Simulation summary

LAK on r2SCAN geometries predicts that an O atom (of a hydroxyl; neighbours In at 2.23 Å (which has 6 O), In at 2.28 Å (6 O), In at 2.38 Å (6 O), In at 2.58 Å (6 O); H at 0.970 Å; 0.97 Å from the defect) at interstitial H (charge +1; as a hydroxyl; nearest metals In at 2.5 Å, In at 2.5 Å, In at 2.6 Å, In at 2.7 Å and In at 2.8 Å) in amorphous In2O3 (remark: such values missed their lab check; a learned potential made the glass) has a ¹⁷O QCC (C_Q) of -5.23 MHz and an electric field gradient asymmetry parameter of 0.09.